First-principles data

Compound	Symmetry	System	Method	Result
tetragonal intermetallic TaZnGa<sub>2</sub>	P4/mmm, no. 123	-	MS2	electronic density of states near the Fermi level (within about 0.2 eV) 0.493 states/eV per atom
LaSF	P4/nmm	+1% biaxial strain in the (001) plane	mBJ	average electron effective mass 0.76 mₑ